[r2SCAN with HSE06 band edges] Si(100) covered by LaIr₅ (remark: this method failed its lab check): electron barrier height = 0.50 eV, hole barrier height = 0.62 eV
[HSE06] C54-TiSi₂(311)//Si(111) interface, Ga on Si site, 1.3×10¹⁴ cm⁻² (remark: an idealized interface; the same calculation in r2SCAN failed its lab check): electron Schottky barrier height = 0.61 eV, p-type Schottky barrier height = 0.54 eV
[r2SCAN+rVV10 with HSE06 band edges] CuZn(110)/Si₂N₂O(110) interface: electron barrier height = 4.16 eV
[r2SCAN+rVV10 with HSE06 band edges] YSi₂(101) [I4₁/amd] contact to Sc₂O₂S(0001) [P6₃/mmc] (remark: this method failed a lab check: a barrier's change between two metals on one substrate): electron barrier height = 0.53 eV, hole barrier height = 2.71 eV
[r2SCAN+rVV10 with HSE06 band edges] Sr(111) on C(001) (diamond structure): electron barrier height = 4.04 eV
[r2SCAN+rVV10 with HSE06 band edges] ZrH₂(101) [I4/mmm] contact to Ge(100) [Fd3̄m] (remark: this method failed a lab check: a barrier's change between two metals on one substrate): electron barrier height = 0.63 eV, hole barrier height = 0.04 eV
[r2SCAN+rVV10 with HSE06 band edges] TiN(100) [Fm3̄m] contact to BaMgF₄(010) [Cmc2₁] (remark: this method failed a lab check: a barrier's change between two metals on one substrate): electron barrier height = 1.35 eV, hole barrier height = 8.11 eV
[r2SCAN+rVV10 with HSE06 band edges] P-6m2 MoP(10-11) on Pmn21 Cu2HgSiSe4(110) (remark: this method failed a lab check: a barrier's change between two metals on one substrate): electron barrier height = -0.02 eV, hole barrier height = 1.06 eV